orthorhombic lanthanum yttriate / r2SCAN meta-GGA / net moment 0.00 μB per atom
Al2CTe (space group I-42d) / AFQMC on the volume (with the RPA's size correction) / bulk modulus by AFQMC 96.4 GPa / volume by AFQMC 18.70 Å³ per atom / correction by AFQMC to the volume 0.2 %
V₂GaSn₂ (space group Cmce) / r2SCAN meta-GGA / net moment 0.00 μB per atom
LaRu₂Si₂ (space group I4/mmm), without spin polarization / r2SCAN meta-GGA / shear modulus 79.3 GPa / Young's modulus 197 GPa
Ag₂NiF₄ (space group P2₁/c) / r2SCAN meta-GGA / largest atomic moment 1.69 μB / magnetisation 0.00 T / lead of parallel spins over the best other order -36 meV per magnetic atom
Li₂CaO₂ (space group P3̄m1) / HSE06 hybrid DFT / calculated least direct gap 6.71 eV
Ti₃MoGa₂ (space group P3̄m1) / r2SCAN, quasi-harmonic to first order / mean linear thermal expansion at 300 K by r2SCAN 8.3 10⁻⁶/K / mean linear thermal expansion from 300 to 1000 K by r2SCAN 8.9 10⁻⁶/K / mean Grüneisen parameter at 300 K by r2SCAN 1.52 / thermal pressure coefficient at 300 K by r2SCAN 3.74 MPa/K
P2Cl4 (space group P21/c), (011) surface / r2SCAN+rVV10 / surface energy 0.11 J/m²